DFT results

Task: estimate the PBE0@PBE result for a free-standing 2D crystal of ZnGeI6.
Answer: theoretical smallest direct gap 1.832 eV